Computed values

r2SCAN meta-GGA run on RuCo2PtAl4, (11-20)-oriented film, approximately 8 Å thick, {110} in cubic notation (remark: doubtful) finished: average DOS within approximately ±0.2 eV of the Fermi level = 0.509 states/eV per atom